DFT results

We ran DFT (r2SCAN) on Sr2Pd4AuGa3 (#115) and found that its Au NQCC (absolute value) is 81.6 MHz and its highest pure quadrupole resonance frequency of gold is 40.8 MHz.
We ran DFT (r2SCAN) on La2AuO4 (#64) and found that its Au NQCC (absolute value) is 421 MHz and its highest pure quadrupole resonance frequency of gold is 210 MHz.
When LaAuAsF (#129) is calculated with DFT (r2SCAN), the Au NQCC (absolute value) is 3.00 MHz and the highest pure quadrupole resonance frequency of gold is 1.50 MHz.
When CrPd5Au2 (#139) is calculated with DFT (r2SCAN), the Au NQCC (absolute value) is 126 MHz and the highest pure quadrupole resonance frequency of gold is 63.4 MHz.
We ran DFT (r2SCAN) on NaHg2IO6 (#148) and found that its Hg NQCC (absolute value) is 359 MHz, its highest pure quadrupole resonance frequency of mercury is 179 MHz, its main component Vzz of the EFG tensor at I is 0.27 ×10²¹ V/m², its I NQCC (absolute value) is 4.56 MHz and its highest pure quadrupole resonance frequency of iodine is 1.37 MHz.
We ran r2SCAN+rVV10 on RbHg2InCl8 (#2) and found that its Hg NQCC (absolute value) is 428 MHz and its highest pure quadrupole resonance frequency of mercury is 218 MHz.
When TaAuAl2 (#123) is calculated with DFT (r2SCAN), the Au NQCC (absolute value) is 386 MHz and the highest pure quadrupole resonance frequency of gold is 193 MHz.
We ran DFT (r2SCAN) on Zr2Ir3Al (#194) and found that its Ir NQCC (absolute value) is 467 MHz and its highest pure quadrupole resonance frequency of iridium is 245 MHz.
We ran DFT (r2SCAN) on perovskite SrIrO3 (#62) and found that its Ir NQCC (absolute value) is 182 MHz and its highest pure quadrupole resonance frequency of iridium is 92.9 MHz.
When Zr3Ir2Sn3 (#189) is calculated with DFT (r2SCAN), the Ir NQCC (absolute value) is 332 MHz and the highest pure quadrupole resonance frequency of iridium is 166 MHz.
When double perovskite LiNd2OsO6 is calculated with DFT (r2SCAN), the Os NQCC (absolute value) is 65.1 MHz and the highest pure quadrupole resonance frequency of osmium is 35.5 MHz.
When Sc3NiIr2 (#65) is calculated with DFT (r2SCAN), the Ir NQCC (absolute value) is 149 MHz and the highest pure quadrupole resonance frequency of iridium is 75.0 MHz.
When Sc2Ir2O7 (#227) is calculated with DFT (r2SCAN), the Ir NQCC (absolute value) is 128 MHz and the highest pure quadrupole resonance frequency of iridium is 64.2 MHz.
We ran DFT (r2SCAN) on BaAu4Al4 (#87) and found that its Au NQCC (absolute value) is 446 MHz and its highest pure quadrupole resonance frequency of gold is 225 MHz.
When Sc2IrAl3 (#194) is calculated with DFT (r2SCAN), the Ir NQCC (absolute value) is 61.8 MHz and the highest pure quadrupole resonance frequency of iridium is 30.9 MHz.
We ran DFT (r2SCAN) on LuIrGe (#62) and found that its Ir NQCC (absolute value) is 279 MHz and its highest pure quadrupole resonance frequency of iridium is 158 MHz.
When BaCa2MgNi (P4/mmm) is calculated with DFT (r2SCAN), the Ca NQCC (absolute value) is 4.09 MHz and the highest pure quadrupole resonance frequency of calcium is 0.877 MHz.
We ran DFT (r2SCAN) on CaAuSi (Pnma) and found that its Au NQCC (absolute value) is 240 MHz and its highest pure quadrupole resonance frequency of gold is 121 MHz.
When AuIrS2 (P63/mmc) is calculated with DFT (r2SCAN), the Ir NQCC (absolute value) is 278 MHz and the highest pure quadrupole resonance frequency of iridium is 139 MHz.
We ran DFT (r2SCAN) on RbAu(IO3)4 (C2) and found that its Au NQCC (absolute value) is 178 MHz and its highest pure quadrupole resonance frequency of gold is 89.3 MHz.
When Sc2HfRh (#123) is calculated with DFT (r2SCAN), the Hf NQCC (absolute value) is 1085 MHz, the highest pure quadrupole resonance frequency of hafnium is 232 MHz, the main component Vzz of the EFG tensor at Rh is 2.27 ×10²¹ V/m² and the Rh-site field-gradient asymmetry parameter is 0.00.
We ran DFT (r2SCAN) on HfIrAl (#63) and found that its Ir NQCC (absolute value) is 215 MHz and its highest pure quadrupole resonance frequency of iridium is 114 MHz.
We ran r2SCAN+rVV10 on Li2HgGa2Cl6 (P-1) and found that its Hg NQCC (absolute value) is 84.6 MHz and its highest pure quadrupole resonance frequency of mercury is 43.7 MHz.
When BiAuO3 (#62) is calculated with r2SCAN+rVV10, the Au NQCC (absolute value) is 240 MHz and the highest pure quadrupole resonance frequency of gold is 127 MHz.